Computed values

[r2SCAN on r2SCAN+rVV10 geometries] Ta2O5 in the amorphous state, reaction Ta-O + HCl → Ta-Cl + H-O of one molecule with one Ta-O bond, breaking one 1.89 Å bond, chosen for its low saddle-point energy, between an attacked Ta with 5 O ligands and a leaving O linking 2 Ta at an angle of 160° (remark: barely checked against measurements; a learned potential made the glass; probably about 0.2 eV too low, to judge by coupled cluster on molecules; the search is unsure in glasses with a metal; the attacked bond doesn't fully break; a higher saddle may lie on the way): energy of the transition state with respect to the separated reactants (free molecule and glass) = 0.66 eV, activation energy relative to the molecule's lowest-energy state next to the bond = 0.24 eV
[HISS] rutile GeO2 (P42/mnm), Mo on Ge's site, net spin 2 μB at charge 0 and 3 μB at charge -1: configuration coordinate displacement ΔQ for the 0/-1 transition = 0.89 amu^½ Å, largest single-atom relaxation between charge states 0 and -1 = 0.07 Å
[PBEsol ΔSCF on r2SCAN+rVV10 geometries] pristine copper (111) substrate, C atom (bonded to 3 H and N) of intact adsorbed HNEtMe, adsorption density 1.14 nm⁻² (remark: not checked against measurements): core-level C 1s binding-energy shift (relative to C bonded to 3 H and N in gaseous HNEtMe, after adding the adsorbate-free surface's work function) = -0.70 eV
[rev-vdW-DF2//r2SCAN+rVV10] fluorinated α-Al2O3 (0001) surface with an F coverage of 15.3 nm⁻², ligand transfer F* + Ga(NMe2)3 → NMe2* + GaF(NMe2)2, which hands NMe2 to a top Al atom (originally bonded to 3 O and 3 F), surface area of 1.37 nm² per cell (remark: not checked against measurements; a surface atom is also pulled from its site; the product has a lower form): reaction energy ΔE = E(separated products) − E(separated reactants) = 2.42 eV
[TASK] C on O's site near the interface of amorphous Al2O3 on β-Ga2O3(-201), site 3.4 Å deep in the β-Ga2O3 layer from interface 1 (remark: one site in one model; a metastable level in HSE06; includes a wider rearrangement of the stack; an unsure charge correction; the same calculation in HSE06 missed its lab check): thermodynamic transition level ε(+3/+2) relative to the β-Ga2O3 VBM = 1.46 eV
[RPBE//rev-vdW-DF2] Cl elimination from adsorbed AlCl3 to adsorbed AlCl2 on Al-terminated Al3Ta(110) already carrying 8.6 Cl/nm², in-plane cell area 1.4 nm² (remark: the surface itself rearranges; the layer rearranges into a higher form than its reference, and a lower one may exist; an adsorbed state may be short-lived; the layer has a lower arrangement that the search missed; the barrier may be far too high, as the path may not begin at the reactant's lowest pose; may include a further rebuilding of the surface; no saddle, and the path may rise further; the reactant is unbound in this method, so this means little): barrier along the proposed path, relative to the adsorbed reactant = 1.50 eV
[G0W0@ωB97X-D3(BJ)//ωB97X-D3(BJ)] gaseous [AlF3]2, name: aluminium trifluoride dimer (remark: not checked against measurements): electron binding energy of occupied level 8, numbered downward from the highest with degenerate levels taken together = 20.7 eV, electron binding energy of occupied level 9, numbered downward from the highest with degenerate levels taken together = 37.2 eV, electron binding energy of occupied level 10, numbered downward from the highest with degenerate levels taken together = 39.3 eV, electron binding energy of occupied level 11, numbered downward from the highest with degenerate levels taken together = 40.2 eV
[LAK on r2SCAN geometries] amorphous phase of In-Ga-Zn-O with 2:1:3 cation stoichiometry, O atom (bonded to 3 In and 1 Zn; 2.68 Å from the defect) at interstitial H (charge +1; as a hydroxyl; nearest metals Ga at 2.5 Å, In at 2.5 Å, Ga at 2.8 Å, Zn at 2.9 Å and In at 2.9 Å) (remark: such values missed their lab check; a learned potential made the glass): C_Q(¹⁷O) = 2.10 MHz
[GGA-PBEsol] a 5-atom Ag cluster on hydroxylated monoclinic HfO2(-111), with 2.3 terminal OH and 2.3 bridging OH per nm², unreacted with the surface (remark: the same calculation in r2SCAN+rVV10 missed its lab check): heaped or upright form energy, taken relative to the flat-lying form = 0.17 eV
[r2SCAN+rVV10//rev-vdW-DF2] dissociation of adsorbed H2 into 2 adsorbed H on Si-terminated TaSi2(10-12) precovered with Cl at 5.2 atoms/nm², in-plane cell area 1.53 nm² (remark: the same calculation in rev-vdW-DF2 missed its lab check on clean surfaces' barriers): forward activation barrier from the adsorbed reactant = 0.16 eV, reverse activation energy relative to the separately adsorbed products = 0.68 eV, transition-state energy relative to the gas-phase reactant = 0.10 eV
[HSE06] 4H-carborundum, complex of a Be dopant on a Si site and an Al dopant on a Si site, 4H polytype, charge -1, spin 1, on the hexagonal site of Si and the hexagonal site of Si, about C1 symmetry, nucleus: Si with 4 C at 1.86 to 1.90 Å, 1.86 Å from the atom with the most spin (remark: the ground state is unsure; the isotropic part lacks core polarization): smallest-magnitude principal value of the ²⁹Si hyperfine tensor = 12.2 MHz, ²⁹Si hyperfine parameter A_2 (principal values ordered by magnitude) = 13.6 MHz, largest-magnitude principal component of A(²⁹Si) = 14.4 MHz
[GGA-PBEsol] α-cristobalite SiO2(101) slab bearing 4.9 single silanols (≡Si-OH) per square nanometer of surface, band of the Ru-C stretch of C bonded to O and Ru (one mode per cell) at the reacting site after the step O-Ru(C5H5)(CO)2* + H2O → O-Ru(OH)(CO)2* + CpH (earlier: RuCpEt(CO)2 binds at O-H and loses Et as C2H6), in-plane cell area of 1.6 nm² (remark: such values missed their lab check in r2SCAN+rVV10; the product may have lower forms): ν̃_harm = 589 cm⁻¹
[RPBE//rev-vdW-DF2] the reaction Al(N(CH3)2)2(Me-amd)* → Al(N(CH3)2)2* + Me-amd* on Al/Ru-terminated RuAl(110), Me-amd: N,N'-dimethylacetamidinate: transition-state energy relative to the gas-phase reactant = 0.15 eV
[PBEsol on r2SCAN geometries] Si(111):F (1 F on each outermost Si), recoil ejection of Si from the surface, outward normal kick, Si site with 4 Si-Si bonds to the surface, 2.36 Å down from the uppermost atom, 1.15 nm² surface cell at 0 K (remark: the same calculation in r2SCAN missed its lab check on differences between elements' cohesive energies): frozen-geometry removal energy E_rem of neutral Si = 9.00 eV
[r2SCAN+rVV10] polar o-Hf0.5Zr0.5O2 with 12.5% of the cations replaced by Ti, (111) film, -2% biaxial strain, Hf14Zr14Ti4O64 SQS cell, homogeneous polarization switching via the tetragonal phase (remark: this method missed its lab check; the tetragonal structure is distorted; real films switch at far lower fields): intrinsic coercive field for forward switching, from the steepest slope of the energy path = 9.7 MV/cm, homogeneous-switching coercive field from the path's steepest slope, backward = 10.0 MV/cm
[RPBE//r2SCAN+rVV10] bare Ge(001)-2×1 surface, reaction BH3(g) → BH2* + H* (dissociative adsorption; BH2 goes to the Ge atom and H to the Sn atom) at neighbouring atoms of two dimers in one row (bare Ge and bare Sn), A = 2.56 nm² per surface cell (remark: r2SCAN+rVV10 missed its lab check on barriers): ΔE‡ (from the adsorbed state) = 0.90 eV, apparent barrier referenced to separated reactants = 0.03 eV